First-principles data

Q: What does r2SCAN+rVV10 give for MoV₂TaCN₃ (P3m1)?
A: The DOS at the Fermi level is 0.252 states/eV per atom.

Q: What does optB88-vdW give for Pd₃Ir (P6̄m2) (at 2 gigapascals)?
A: The DOS at the Fermi level is 1.737 states/eV per atom.